ordered MgGe0.5Si0.5N2 (Pc, #7) by PET-OMat-S (machine-learned potential) => enthalpy of formation -0.93 eV/atom
SrLuCuS3 (Cmcm, #63), +3% (001) biaxial strain by r2SCAN => strain energy per atom 15.34 meV/atom, mean in-plane stress (negative in compression) 3.871 GPa
PtTi (P2_13, #198) by r2SCAN (remark: doubtful) => volumetric mass density 12.47 g/cm3
ordered Hf0.5Ti0.5O2 (Pmmn, #59) by HSE06 => calculated minimum direct band gap 3.776 eV